Calculated properties

With LAK, we obtain for rhombohedral Ca2SbI (space group #166) (remark: doubtful: it includes the strain energy of another functional's geometry) a formation energy per atom of -1.38 eV per atom.
Calculations on monoclinic Ag4Sn (space group #12) with PET-MAD-S 1.6 (machine-learned potential) (remark: doubtful) yield a G_Hill of 15.35 GPa, a Hill-averaged Young's modulus of 43.15 GPa, a ν (Hill average) of 0.406, a longitudinal wave velocity of the polycrystalline aggregate of 3.146 km/s, a polycrystalline transverse sound velocity of 1.253 km/s and a Debye temperature from elastic constants of 159.3 K.
With r2SCAN+D4, we obtain for Al2SSe2 (space group I41md) an average electron effective mass of 0.40 m_0.
Calculations on tetragonal CaMg3La2 (space group #123) with r2SCAN meta-GGA yield a unit-cell edge length a of 3.992 Å, a c of 11.88 Å, a density of 3.426 g/cm^3, a mean NN distance of 3.436 Å and an average bond length from Ca to its 14 closest atoms of 3.682 Å.
Calculations on MgCd3Se2Te2 (space group Amm2) with HSE06 hybrid DFT yield a theoretical lowest direct band-gap energy E_dir of 1.673 eV.
With DFT (PBEsol), we obtain for orthorhombic ScMoB2 (space group #38) a cell volume per atom of 11.2 Å³/atom.
With GFN1-xTB (tight binding), we obtain for SnSi3 (space group P-4m2) (at 0.5 GPa) (remark: without LO-TO splitting) a highest-frequency Γ mode without LO–TO splitting of 461 cm⁻¹.
Calculations on orthorhombic CdBe2S2Se (space group #44) with r2SCAN+D4 yield a low-frequency dielectric constant of 8.8.
Calculations on Sb2S2Se (space group R-3m) (at 2 GPa) with DFT-LDA yield a cell volume per atom of 22.7 Å³/atom.
With HSE06 hybrid DFT, we obtain for monoclinic AuTlBr4 (space group #12) ((010) in-plane biaxial strain of -2.25%) a theoretical band gap Eg of 1.26 eV.
With HSE06 hybrid DFT, we obtain for tetragonal MnRh2Al3 (space group #123) ((110) in-plane biaxial strain of +3%) (remark: doubtful: the cells may be in different spin or electronic states, so their differences needn't come from the stated change) a cell volume per atom of 14.3 Å³/atom.
With DFT (PBEsol), we obtain for orthorhombic HfNbC (space group #31) a resistivity ρ at 300 K of 28.7 uOhm cm.
With r2SCAN meta-GGA, we obtain for monoclinic Pb4SnSe5 (space group #12) a cell volume per atom of 29.0 Å³/atom.
With DFT (PBEsol), we obtain for Na2SrSnCl6 (space group R3) a wavenumber of the lowest-lying optical phonon at the Brillouin zone centre (negative if imaginary) of 64.39 cm⁻¹, an average ε∞ of 3.165, a n∞ (orientational average) of 1.779 and a double refraction (ne − no) of -0.013.
With HSEsol, we obtain for tetragonal BeSnSb2 (space group #122) a theoretical band gap Eg of 0.50 eV.
Calculations on Ti4InGeC2 (space group P-6m2) with r2SCAN meta-GGA yield a cell volume per atom of 14.2 Å³/atom.
With DFT-LDA, we obtain for monoclinic In3Ga3Sb2P4 (space group #8) ((001) in-plane biaxial strain of +1.6%) a theoretical band gap Eg of 0.00 eV.
With r2SCAN meta-GGA, we obtain for NbPt4 (space group I4/m) a cell volume per atom of 15.6 Å³/atom.
Calculations on rhombohedral Na2LiAc3Sb3H3 (space group #155) with AK13 (remark: doubtful) yield an average ε∞ of 9.151 and a n∞ (orientational average) of 3.025.
With SOGGA, we obtain for monoclinic CuGe2As3 (space group #8) a cell volume per atom of 21.6 Å³/atom.
With HSE06 hybrid DFT, we obtain for tetragonal Sb2CrO2Se3 (space group #139) a magnetic moment per atom of 0.37 μB/atom.
With DFT-LDA, we obtain for Hg2Ge2P3Sb (space group C2) (remark: doubtful: it includes the strain energy of another functional's geometry) a formation energy per atom of 0.06 eV per atom.
Calculations on SnMg3O4 (space group P-4m2) with r2SCAN meta-GGA (remark: without LO-TO splitting) yield a highest-frequency Γ mode without LO–TO splitting of 623 cm⁻¹.
Calculations on Ti3Mo2Cu (space group P4/mmm) with PET-OMat-S (machine-learned potential) yield a stiffness matrix element C11 of 200.4 GPa, a stiffness matrix element C12 of 132.3 GPa, a stiffness matrix element C13 of 103.8 GPa, a stiffness matrix element C33 of 209.9 GPa and a stiffness matrix element C44 of -0.12 GPa.
With r2SCAN meta-GGA, we obtain for AgCu2PS4 (space group Pmn21) (+1.6% uniaxial strain along [010]) a theoretical band gap Eg of 1.53 eV.
Calculations on cubic MoAl (space group #227) with PET-OMAD-S (machine-learned potential) yield a G_Hill of 50.83 GPa, a Hill-averaged Young's modulus of 139.9 GPa, a stiffness matrix element C11 of 209.2 GPa, a stiffness matrix element C12 of 178.5 GPa, a stiffness matrix element C44 of 106.7 GPa and a ν (Hill average) of 0.377.
Calculations on rhombohedral AuAlF6 (space group #148) (using the CuAlF6 cell parameters) with r2SCAN meta-GGA (remark: doubtful: a missing or small moment may come from starting with too little spin, or none) yield a N(E) within ~0.2 eV of EF of 1.340 states/eV per atom.
Calculations on cubic ZrCoNiZn (space group #216) (ε_[111] = +0.5%, uniaxial) with PET-OMat-S (machine-learned potential) yield an elastic strain energy of 0.197 meV/atom and a tension-positive uniaxial stress of 0.872 GPa.
With HSE06 hybrid DFT, we obtain for tetragonal ScTiInAl (space group #139) a theoretical band gap Eg of 0.00 eV.
Calculations on monoclinic ordered Ba2CdSb1.5P0.5 (space group #8) with PBE0-1/3 yield a theoretical lowest direct band-gap energy E_dir of 2.161 eV.
With HSE06 hybrid DFT, we obtain for tetragonal InSn3 (space group #139) (remark: doubtful) a N(E) within ~0.2 eV of EF of 0.399 states/eV per atom.
With rVV10, we obtain for rhombohedral TlSnF3 (space group #148) (remark: without LO-TO splitting) a highest-frequency Γ mode without LO–TO splitting of 376 cm⁻¹.